Computed values

At the DFT (r2SCAN) level, a neutral Hf interstitial in Hf5Ga2N3 (R-3m) (40-atom cell) shows a maximum host-atom displacement of 1.873 Å.